DFT results

compound  symmetry  case  functional  ⟨d(N–Zn)⟩ over 4 Zn neighbors of the defect N [Å]  total spin moment m_spin [μB]
wurtzite ZnO  P63mc  O vacancy complexed with N substituting for O, defect charge +1, Cs point symmetry  r²SCAN  1.908  0